First-principles data

[r²SCAN+rVV10] Rb3NiO2 in P4_2/mnm, no. 136: electron occupation of the 4p subshell per rubidium atom = 5.9, centre of gravity of the occupied Rb 4p states with respect to the top of the valence band = -12.53 eV, electron occupation of the 3d subshell per nickel atom = 8.5, centre of gravity of the occupied Ni 3d states with respect to the top of the valence band = -1.96 eV, electron occupation of the 2p subshell per oxygen atom = 5.2, centre of gravity of the occupied O 2p states with respect to the top of the valence band = -3.44 eV
[DFT-r2SCAN] cubic RbCdF3: G = 26.4 GPa, E = 69.9 GPa, Poisson's ratio = 0.32, mass per unit volume = 4.92 g/cc, bulk modulus of elasticity = 65.8 GPa, universal anisotropy index (5G_V/G_R + K_V/K_R − 6) = 0.99; vs experimental value: shear modulus = 25.7 GPa, Poisson's ratio = 0.316 (cubic perovskite, 298 K, Hill average of single-crystal elastic constants, ultrasonic pulse), density = 4.971 g/cm³ (perovskite (cubic), 298 K, X-ray), bulk modulus = 61.4 GPa (adiabatic)
[r²SCAN+rVV10] CuReCl6 in C2/m, no. 12: ρλ figure of merit along the worst transport axis = 341 ×10⁻¹⁶ Ω m², current spin polarization = 100 %
[r²SCAN+rVV10] RbBa2LaTe4 in P2/m: energy above the convex hull = 68 meV per atom, E_coh = 4.30 eV atom⁻¹, mass per unit volume = 5.09 g/cc, formation enthalpy with spin-orbit coupling = -1.855 eV atom⁻¹
[r²SCAN+rVV10 shifted to the HSE06 gap] BaAg2Se2 in I4/mmm: calculated excess of the optical onset over the energy gap = 0.10 eV, E_onset (direct absorption, α = 10/μm) = 2.43 eV, direct contribution to the absorption coefficient at 589 nm = 6.6 per μm, theoretical maximum power conversion efficiency of a 0.5 μm thick solar cell from direct absorption = 25.9 %
[DFT-r2SCAN] SrIr3Si2 in P6/mmm, no. 191: N(E_F) with SOC = 0.31 per eV per atom
[DFT-r2SCAN] Sr3Pt2Ge4 in C2/m, no. 12: absorption cross section per unit volume of a small sphere in water from 400 to 700 nm = 18 μm²/μm³, absorption cross section per unit volume of a small sphere in water from 700 to 1350 nm = 6.2 μm²/μm³
[DFT-r2SCAN] ScNi2Sb2 in P4/nmm: volume per atom = 18.7 A^3/atom
[DFT-r2SCAN] Li2CeYSe4 in P2/m, no. 10: m_e* = 0.65 m₀
[DFT-HSE06] Ni2MnBr6 in C2/m, no. 12: calculated band gap = 3.06 eV
[DFT-r2SCAN] EuGaTeO6 in P312, no. 149: m_e* = 10.00 m₀
[DFT-r2SCAN] SrPd3P in P4/nmm, no. 129: plasma frequency ω_p = 3.29 eV, root mean square (RMS) electron velocity on the Fermi surface = 4.11 ×10⁵ m/s, bulk resistivity × electron mean free path = 20.3 ×10⁻¹⁶ Ω m², ω_p,min = 3.24 eV, plasma frequency along the direction where it is highest = 3.39 eV, figure of merit ρλ along the optimal transport axis = 16.7 ×10⁻¹⁶ Ω m²
[r²SCAN+rVV10 shifted to the HSE06 gap] Bi4SeS5 in C2/m, no. 12: calculated excess of the optical onset over the energy gap = 0.22 eV, E_onset (direct absorption, α = 10/μm) = 1.56 eV, direct contribution to the absorption coefficient at 589 nm = 42 per μm, theoretical maximum power conversion efficiency of a 0.5 μm thick solar cell from direct absorption = 26.8 %
[DFT-r2SCAN] LaSc3Pt2 in Pmc2_1, no. 26: ΔE_f = -0.99 eV atom⁻¹
[DFT-r2SCAN] Tm4O4(BO3)Cl in P21/c: electron effective mass m_n* (density of states) = 6.8 m₀, conduction-band effective DOS at 300 K = 4.4e+20 per cm³, energy separation between the two lowest conduction bands = 0.00 eV, hole effective mass m_h* = 7.1 m₀, effective hole mass for density of states calculations = 5.8 m₀, N_v at 300 K = 3.5e+20 per cm³
[DFT-r2SCAN] Ca2Ru2Al in Immm, no. 71: volume per atom = 20.9 A^3/atom
[DFT-r2SCAN] Mg2ZnSnF8 in Cmmm: G = 28.7 GPa, E = 78.0 GPa, Poisson's ratio = 0.36, mass per unit volume = 4.13 g/cc, bulk modulus of elasticity = 90.8 GPa, universal anisotropy index (5G_V/G_R + K_V/K_R − 6) = 4.0
[r²SCAN+U] Mg2TaVO6 in R3, no. 146: principal EFG component V_zz at the Ta site = 4.48 ×10²¹ V/m², electric field gradient asymmetry η at the tantalum nucleus = 0.01, magnitude of the Ta quadrupole coupling constant = 344 MHz, highest ν_NQR(Ta) = 73.6 MHz, principal EFG component V_zz at the V site = 8.14 ×10²¹ V/m², electric field gradient asymmetry η at the vanadium nucleus = 0.01
[DFT-r2SCAN] LaYO3 in P2_1/m, no. 11: electron occupation of the 5d subshell per lanthanum atom = 1.1, centre of gravity of the occupied La 5d states with respect to the top of the valence band = -1.80 eV, electron occupation of the 4f subshell per lanthanum atom = 0.2, centre of gravity of the occupied La 4f states with respect to the top of the valence band = -0.90 eV, electron occupation of the 4d subshell per yttrium atom = 1.2, centre of gravity of the occupied Y 4d states with respect to the top of the valence band = -1.81 eV
[r²SCAN+rVV10] BaS3 in Aea2, no. 41: principal EFG component V_zz at the Ba site = -8.52 ×10²¹ V/m², electric field gradient asymmetry η at the barium nucleus = 0.36, magnitude of the Ba quadrupole coupling constant = 48.6 MHz, highest ν_NQR(Ba) = 24.8 MHz
[r²SCAN+U] NiSO4 in Pmn2_1, no. 31: average net Bader charge per Ni atom = 1.46 e, average net Bader charge per S atom = 4.08 e, average net Bader charge per O atom = -1.38 e
[r²SCAN+rVV10] MgP4O6Cl10 in P-1, no. 2: elastic constant C45 = 0.4 GPa, elastic constant C46 = -0.4 GPa, elastic constant C56 = 0.8 GPa
[DFT-r2SCAN] Zr2Co2Zn in Immm: D(E_F) = 0.59 per eV per atom
[r²SCAN+rVV10 shifted to the HSE06 gap] RbSb2Cl7 in P-1: principal refractive index at 589 nm (38° from a) = 1.98, RI at 589 nm (vibration direction 49° from b) = 2.03, refractive index (589 nm, 38° from c) = 2.06
[r²SCAN+U+rVV10] MnAlBr6 in C2/m, no. 12: ΔE_f = -1.01 eV atom⁻¹
[DFT-r2SCAN] Rh6PdPt in C2/m: absorption cross section per unit volume of a small sphere in water from 400 to 700 nm = 6.7 μm²/μm³, absorption cross section per unit volume of a small sphere in water from 700 to 1350 nm = 1.4 μm²/μm³
[r²SCAN+rVV10] Y4AlTe3 in Cmmm: electron occupation of the 5p subshell per tellurium atom = 4.5, normalized first moment of the occupied Te 5p projected density of states about E_F = -4.19 eV
[r²SCAN+U] BaCo(CO3)F2 in P6_3, no. 173: electron occupation of the 5p subshell per barium atom = 6.0, centre of gravity of the occupied Ba 5p states with respect to the top of the valence band = -10.69 eV, electron occupation of the 3d subshell per cobalt atom = 7.2, centre of gravity of the occupied Co 3d states with respect to the top of the valence band = -2.29 eV, electron occupation of the 2p subshell per carbon atom = 1.4, centre of gravity of the occupied C 2p states with respect to the top of the valence band = -6.60 eV
[DFT-r2SCAN] Pa4VO10 in R-3m, no. 166: average net Bader charge per Pa atom = 2.78 e, average net Bader charge per V atom = 1.88 e, average net Bader charge per O atom = -1.30 e
[DFT-r2SCAN] FeRh7 in Fm-3m, no. 225: volume scaling exponent of the magnetic moment = 0.56, bulk modulus of elasticity = 264 GPa
[DFT-r2SCAN] ScIrAs in P-62m, no. 189: principal EFG component V_zz at the Sc site = -1.29 ×10²¹ V/m², electric field gradient asymmetry η at the scandium nucleus = 0.84, magnitude of the Sc quadrupole coupling constant = 6.85 MHz, highest ν_NQR(Sc) = 1.36 MHz
[DFT-r2SCAN] Cu2MnGeTe2S2 in C2: mean Mn spin moment together with the spin it induces in its surroundings = 5 Bohr magnetons